Computed values

C12H8Br2FeN4 (space group Pnnm), (010) surface, ending in N over H, from the bulk band edges
functional: r2SCAN+rVV10
CBM depth below vacuum: 4.4 eV

perovskite calcium hafnium sulfide, Nb on the Hf site (Nb_Hf), optimal growth conditions for forming the defect
functional: r2SCAN with HSE06 band edges
remark: further charges may be stable
E_form (E_F at midgap): 0.74 eV

ordered Mg0.4Cd0.6Se (space group I-4m2, no. 119), Se interstitial (Se_i)
functional: r2SCAN+rVV10 with HSE06 band edges
ZPL energy for electron capture by the +1 charge state: 1.79 eV
lattice relaxation energy for electron capture by the +1 charge state: 0.50 eV
vertical emission energy for radiative electron capture by the +1 state: 1.29 eV
emission bandwidth at 300 K for electron capture by a center of charge +1: 0.39 eV

Ca2GaNbO6(111) surface (space group C2/m, no. 12), terminated by 2 O, with O beneath
functional: DFT-r2SCAN
surface formation energy: 1.3 J m⁻²

ordered Ba0.25Sr0.75TiO3(100) surface (space group I4mm, no. 107), terminated by half a plane of Ti4O8, with BaSr3O4 beneath, from the bulk band edges
functional: DFT-HSE06
CBM depth below vacuum: 3.1 eV

Sr3P6O6N8 (space group P-3, no. 147), Sr vacancy defect (Vac_Sr), crystallographic site 2d, x/a = 1/3, y/b = 2/3, z/c = 0.12
functional: r2SCAN with HSE06 band edges
ZPL energy for electron capture by the -1 charge state: 5.00 eV
lattice relaxation energy for electron capture by the -1 charge state: 0.91 eV
average phonon energy for electron capture in charge state -1: 95 meV
lower limit on the Huang–Rhys factor for electron capture by a center of charge -1: 9.6
classical barrier for nonradiative electron capture in the -1 charge state: 4.58 eV
vertical emission energy for radiative electron capture by the -1 state: 4.09 eV

Fr2ZrW3O12 (space group C2), W vacancy, site 2b at 0 0.48 0.5
functional: r2SCAN with HSE06 band edges
remark: further charges may be stable
E(4−/6−) - E_VBM: 2.64 eV
E_CBM - E(4−/6−): 1.74 eV

CaGa2As2(10-11) surface (space group R-3m, no. 166), terminated by half a plane of Ca, with As beneath
functional: DFT-r2SCAN
Ca surface-atom displacement along the outward normal, referenced to the slab center: -0.15 Å

BiScO3 (space group R3c), Zr on Sc's site
functional: r2SCAN with HSE06 band edges
remark: further charges may be stable
E(+/−) - E_VBM: 3.59 eV
E_CBM - E(+/−): 0.70 eV

Cu0.5Ag1.5CdSiS4 (space group Pmn21, no. 31), chemically disordered alloy
functional: DFT-HSE06
computed band gap E_g: 2.2 eV

Sc6GeS4(001) surface (space group Cmcm, no. 63), terminated by half a plane of S, with Sc and S beneath and, on the other side, terminated by half a plane of S, with Sc beneath
functional: DFT-r2SCAN
average surface energy of the two slab faces: 1.09 J m⁻²
azimuthally averaged mean surface stress (tensile > 0): 1.1 N/m

SrSc4O6(001) surface (space group Cmcm, no. 63), terminated by half a plane of SrO, with O beneath
functional: DFT-r2SCAN
isotropic surface stress f (tensile positive): 0.5 N/m